Computed values

crystal	symmetry	case	method	remark	result
the aqueous conversion of [Cu(H3SiO4)2(H2O)4] (octahedral, doublet, ligand bound by 2 O, protonated at O ×6) to [Cu(H3SiO4)2(H2O)2] (square planar, doublet, ligand bound by 2 O, protonated at O ×6)	-	balanced by liquid water; ligand, in any protonation state: silicate	PBE0-D3(BJ)/SMD//B3LYP-D4 with no outer waters	not checked against measurements	change in standard Gibbs free energy at 25 °C -19.0 kJ/mol
Ni$_{2}$Al$_{3}$	P$\bar{3}$m1	random vacancies on the Al sublattice, c = 3.0/100 per lattice site, or 5% relative to Al sites only	PBEsol	-	volumetric mass density 4.82 g/cc; volume change relative to the perfect crystal with the same number of lattice sites (uncertainty at least 0.5 percentage points) -0.6 %
Ni solute atom at the [0001]-tilt Σ7 (21$\bar{3}$0) symmetric GB in hexagonal close-packed Ru	-	A = 0.61 nm² per solute	r2SCAN	not checked against measurements; the host has moments that may be an artifact	segregation energy to the free surface, referenced to a substitutional solute in bulk Ru, without solute migration to another surface site after cleavage (negative favours segregation) -0.70 eV
[Mg(C$_{6}$H$_{5}$O$_{7}$)(H$_{2}$O)$_{3}$]- (solvent: water)	-	octahedral, singlet, ligand bound by 1 alcohol OH and 2 carboxyl O, protonated at coordinated alcohol O; ligand, in any protonation state: citrate	B3LYP-D4/C-PCM with no outer waters	-	r(O–H) for the most positive H 0.970 Å; ZPE correction 501.3 kJ/mol; coordination number of magnesium 6
N-transfer step from adsorbed CH$_{3}$C(CH$_{2}$)(CH$_{3}$)N to the Mo(111) surface, CH$_{3}$C(CH$_{2}$)(CH$_{3}$)N* → CH$_{3}$C(CH$_{2}$)CH$_{3}$* + N*	-	-	rev-vdW-DF2	this method missed its lab check	intrinsic activation energy of the surface step, from the adsorbed reactant 0.42 eV
amorphous In-Ga-Zn oxide (In:Ga:Zn = 1:1:2)	-	In atom (neighbours O at 2.05, 2.14, 2.19, 2.22, 2.25 and 2.36 Å; nearest metal Zn at 3.01 Å; 2.95 Å from the defect) at interstitial H (charge +1; as a hydroxyl; nearest metals Zn at 2.4 Å, Zn at 2.6 Å, Zn at 2.9 Å, In at 2.9 Å and In at 3.4 Å)	HSE06 ΔSCF on r2SCAN geometries	not checked against measurements; a learned potential made the glass; without the cell's charged background, about 0.2 eV higher per unit of positive charge	indium 3d core-level binding energy minus its mean value in the film without defects 0.26 eV
ZrCl$_{4}$ on an isolated monolayer of WSe$_{2}$	-	molecular adsorption, coverage 0.66 nm⁻²	r2SCAN+rVV10	-	deformation energy of the substrate 0.00 eV; adsorbate distortion energy 0.02 eV; interaction energy (E$_{int}$) of the distorted fragments, adsorbate and surface -0.48 eV; nonlocal dispersion contribution to the adsorption energy -0.35 eV; zero-point energy change upon adsorption (ΔZPE) 0.01 eV; maximum adsorbate vibrational wavenumber (harmonic approximation) 419 cm^-1
amorphous Al2O3 with 7.2 OH per nm²	-	reaction [C6H6N]* + Ru(EtCp)2 → EtCp* + [C6H6N]Ru(EtCp) (Ru(EtCp)2 = bis(ethylcyclopentadienyl)ruthenium) at a full inhibitor layer of aniline (bound by aniline + OH* → C6H6N* + H2O; 4.5 per nm²), 1.11 nm² cell, gas at 10 Pa	transition-state theory on HSE06-D3(BJ)//r2SCAN+rVV10	not checked against measurements; a surface atom is drawn up, over an unknown barrier; an inhibitor lifts off the surface, over an unknown barrier; from a constrained structure, not a true saddle; one patch of a glass that a learned potential made; the slab has a lower form; with estimated vibrations	Arrhenius activation energy E$_{a}$ with the adsorbed state as initial state, T = 250 °C 6.20 eV; log k (base 10, k in s⁻¹) for the surface reaction from the adsorbed state at 250 °C -47.8; log10 γ (γ = reaction probability per collision) at 250 °C -60.1
potassium–antimony neutral-atom pair in isolation	-	lowest state found, E(AB) − E(A) − E(B)	scalar-relativistic MP2	not checked against measurements	interatomic potential at 0.6 Å 1009.9 eV; interatomic potential at 0.7 Å 598.3 eV; interatomic potential at 0.8 Å 374.6 eV; interatomic potential at 0.9 Å 247.3 eV; interatomic potential at 1 Å 168.0 eV; interatomic potential at 1.1 Å 115.9 eV
($\bar{1}$11)-oriented monoclinic HfO$_{2}$ after surface hydroxylation (2.3 × 10¹⁴ terminal and 2.3 × 10¹⁴ bridging OH groups/cm²)	-	C atom (bonded to H and 2 N; C-N 1.33 to 1.34 Å) of intact adsorbed 1,2,4-triazole, surface coverage 0.76 nm⁻²	HSE06 ΔSCF on r2SCAN+rVV10 geometries	its lab check passed, but had no case like this	C 1s binding energy (referenced to the vacuum level of the adsorbate-free surface, calibrated to one measured line) 291.77 eV
ruthenium–mercury neutral-atom pair in isolation	-	head-on impact, CM-frame energies, lowest electronic state obtained	scalar-relativistic CCSD(T)	not checked against measurements	turning-point distance for a collision energy of 1 eV 2.252 Å; turning-point distance for a collision energy of 3 eV 2.056 Å; turning-point distance for a collision energy of 10 eV 1.799 Å; turning-point distance for a collision energy of 30 eV 1.535 Å; turning-point distance for a collision energy of 100 eV 1.239 Å
hydroxylated (101) face of α-cristobalite SiO$_{2}$ with 4.9 OH nm⁻² present as single silanols	-	band of the O-H stretch of OH bonded to Si (2 modes per cell) at the reacting site before the step O-H* + SiMe2(NMe2)2 → O-SiMe(NMe2)2* + CH4, cell area 1.6 nm²	PBEsol	-	d$_{avg}$ of the bonds involved in the stretching mode 0.979 Å
amorphous oxide of Ga and Zn in the atomic ratio 1:2	-	O vacancy (charge +1; the missing O was bonded to 3 Ga; nearest metals Ga at 1.6 Å, Ga at 1.9 Å, Ga at 2.4 Å, Zn at 3.5 Å and Zn at 3.7 Å)	r2SCAN	not checked against measurements; a learned potential made the glass; this form is never the stable one in HSE06	RMS field spread σ$_{B}$ of the whole In, Ga and H EPR hyperfine pattern about its center of gravity 48.8 mT; second-moment width √M$_{2}$ of the full In, Ga and H ESR hyperfine envelope omitting the nucleus with the largest share of M$_{2}$ 33.4 mT; spin participation ratio (as a fraction of a cell of about 160 atoms) 0.055
TiCl$_{4}$ on the fully Si–H terminated 4H-SiC(0001) surface	-	molecular adsorption, coverage 1.02 nm⁻²	rev-vdW-DF2//r2SCAN+rVV10	not checked against measurements	adsorption energy, negative when adsorption is favourable -0.29 eV
non-crystalline SiOₓ of composition x = 1.5 (Si$_{44}$O$_{66}$ cell)	-	reaction Si-Si + HF → Si-F + H-Si of one molecule with one Si-Si bond, at one representative 2.32 Å bond, attacked Si coordinated to 3 O and 1 Si, leaving Si coordinated to 2 O and 2 Si at 97°, 109° and 130° to that bond	r2SCAN on r2SCAN+rVV10 geometries	not checked against measurements; the glass is a bond-switching model	pre-reaction complex (PRC) formation energy from the free gas molecule and the empty glass host 0.04 eV
an O vacancy with added 2 F near the interface of amorphous Al2O3 on amorphous InGaZn4O7	-	0.2 Å into the amorphous InGaZn4O7 from interface 2	r2SCAN	one site in one model; a lower structure may be missing; not checked against measurements	binding energy against dissociation into 2 free F atoms (positive = bound), at E$_{F}$ = E$_{V}$ of amorphous InGaZn$_{4}$O$_{7}$ 7.57 eV; binding energy against dissociation into 2 free F atoms (positive = bound), at E$_{F}$ = E$_{V}$ + E$_{g}$/2 of amorphous InGaZn$_{4}$O$_{7}$ 8.89 eV; energy released on binding 2 free F atoms, for E$_{F}$ = E$_{CBM}$ of amorphous InGaZn$_{4}$O$_{7}$ 10.21 eV
monoclinic ZrO2	P21/c	C on O's site next to Ge on Zr's site, charge -2, on the O site with 4 Zr at 2.15 to 2.27 Å	r2SCAN	such values missed their lab check	initial-state ΔBE(O 1s) vs. defect-free crystal (single atom at r = 2.2 Å from defect center) 0.05 eV; initial-state ΔBE(O 1s) vs. defect-free crystal (single atom at r = 2.4 Å from defect center) 0.05 eV; O 1s binding energy shift from the defect-free crystal in the initial-state approximation, for one atom 2.6 Å from the defect centre (lower value of 2 site types at this distance) -0.98 eV; initial-state ΔE$_{B}$(O 1s) w.r.t. perfect crystal (one atom at r = 2.6 Å from defect center, higher-valued of 2 site types at this r) -0.75 eV; initial-state ΔBE(O 1s) vs. defect-free crystal (single atom at r = 2.8 Å from defect center) 0.10 eV; O 1s binding energy shift from the defect-free crystal in the initial-state approximation, for one atom 3.1 Å from the defect centre (lower value of 2 site types at this distance) -0.86 eV
wurtzite GaN	P63mc	Zr migration by the vacancy mechanism, path: the lowest for long-range travel, on Ga's site, paired with a vacancy of Ga, charge -2	HSE06	a rival form or path lies close; not checked against measurements	activation volume for migration (positive when the barrier increases with pressure) 3.7 Å^3; dE_m/dε for in-plane biaxial strain, (001) plane (ε > 0 in tension) 47 meV/%; (∂E$_{m}$/∂ε)_min over orientations, uniaxial stress along [100], tension positive 6 meV/%; maximum strain derivative of the migration barrier over orientations, uniaxial stress along [100] (tensile strain positive) 27 meV/%
PH$_{3}$ adsorbed on Si-terminated PtSi(011) (axes b < a < c)	-	-	detailed balance with unit sticking on rev-vdW-DF2	this method missed its lab check on binding energies	log10 of the desorption rate constant in s⁻¹ at 200 °C 8.2; log10 of the desorption rate constant in s⁻¹ at 300 °C 9.4; log10 of the desorption rate constant in s⁻¹ at 400 °C 10.3
beta-silicon nitride	-	$\mathrm{Cr_{Si}}$, charge 0, spin 1, about Cs symmetry, nucleus: Si with 4 N at 1.73 Å, 3.04 Å from the atom with the most spin	r2SCAN on HSE06 geometries	the isotropic part lacks core polarization	²⁹Si isotropic hyperfine coupling constant -6.64 MHz; b(²⁹Si) (A∥ = a + 2b) -0.85 MHz
Ni(PF$_{3}$)$_{4}$(ads) on NiSi$_{2}$(111) with Si termination	-	-	optB88-vdW//rev-vdW-DF2	the same calculation in rev-vdW-DF2 missed its lab check	surface binding energy of the adsorbate, E$_{b}$ (negative if bound) -0.68 eV; formation energy ΔE$_{f}$ with respect to solid nickel and gaseous HF, PH$_{3}$ and H$_{2}$ -8.74 eV
gas-phase dissociative electron attachment e⁻ + Si(OH)3(OMe) → Si(OH)3 + OCH3⁻	-	-	CCSD(T)//ωB97X-D3(BJ)	not checked against measurements	minimum energy thermochemically required for the reaction at 0 K 3.86 eV
clean Co(0001) surface	-	surface Co atom (bonded to 9 Co, and to F of the adsorbate; 0.1 Å above the adsorbate-free surface's top heavy atom; one of 4 alike) beside reacted F2 (split into 2 × F (on Co)), surface coverage 1.19 nm⁻²	PBEsol ΔSCF on r2SCAN+rVV10 geometries	its lab check passed, but had no case like this; other products may be lower; about the mean of a spin-split line	Co 2p3/2 binding energy shift relative to the substrate peak -0.20 eV
the gas-phase dissociation SiMe(OMe)3⁺ → Si(OMe)3⁺ + CH3	-	-	ωB97M-V//ωB97X-D3(BJ)	not checked against measurements	reaction energy for dissociation at 0 K 0.68 eV